Calculated properties

DFT (PBEsol) gives Ni₃GeSe₄ [I4̄2m, no. 121] an elastic stiffness constant C33 of 106.2 GPa, an elastic stiffness constant C44 of 25.09 GPa, a νH of 0.399, a vL (polycrystal) of 4.279 km/s, a transverse wave speed cT in a polycrystalline solid of 1.757 km/s and a ΘD (elastic) of 220.4 K.